Within PBEsol, SnCo3Mo3GeSi2 [Pm, #6] (remark: doubtful: the cell and its end members may not have kept one structure) is found to have a formation energy referenced to the Pm phases of Mo3Co3Ge2Si2 and Mo3Co3Sn2Si2 of 22.15 meV per atom.